First-principles data

| compound | method | remark | result |
|---|---|---|---|
| non-crystalline silicon aluminum zirconium oxynitride (Si₀.₅₈Al₀.₃Zr₀.₁₂O₁.₀₂₃N₀.₅₅₁) | r2SCAN+rVV10 | a learned potential made the glass | harmonic cV at 500 K 0.867 J/(g K); harmonic cV at 600 K 0.921 J/(g K) |
| a-Co₀.₈₂Hf₀.₁₈ | r²SCAN | a learned potential made the glass; some cells are partly ordered | harmonic cV at 100 K 0.188 J/(g K); harmonic cV at 150 K 0.242 J/(g K); harmonic cV at 200 K 0.268 J/(g K); harmonic cV at 250 K 0.282 J/(g K); harmonic cV at 300 K 0.290 J/(g K); harmonic cV at 400 K 0.298 J/(g K) |